First-principles data

We ran PBE0-D3(BJ)//ωB97X-D3(BJ) on gaseous C2H3Cl (name: chloroethylene) (remark: not checked against measurements; not a one-electron transition, so may not be a spectrum's first strong band; the ion is at best metastable) and found that its vertical detachment energy of the anion (weakly bound fragments) is 3.64 eV.
When a complex of B incorporated on the Ga sublattice and B incorporated on the Ga sublattice (BGa–BGa) in wurtzite GaN (P63mc, #186) (lowest-energy configuration for each charge state) is calculated with DD-r²SCAN (remark: the pair may not be bound; its two charges lie on unlike sites or axes; not checked against measurements), the (1+/0) level relative to the valence band maximum is 1.20 eV, the pressure dependence of the (+1/0) level above E_V, d(E_T − E_V)/dP is -43 meV/GPa and the ∂(E_CBM − ε(+1/0))/∂P is 81 meV/GPa.